DFT results

DFT-r2SCAN run on amorphous InGaZnO4, O atom (bonded to 1 In and 3 Zn; 3.20 Å from the defect) at an O vacancy (charge 0; the missing O was bonded to 2 Ga and 1 Zn; nearest metals Ga at 1.1 Å, Zn at 2.1 Å, Ga at 2.8 Å, Ga at 3.0 Å and Ga at 3.2 Å) (remark: not checked against measurements; a learned potential made the glass; with the core hole its sign may differ) finished: initial-state O 1s core-level shift (CLS) from the mean O binding energy in the defect-free film = 0.02 eV, O 1s binding energy shift in the initial-state approximation, relative to the same atom without the defect = 0.09 eV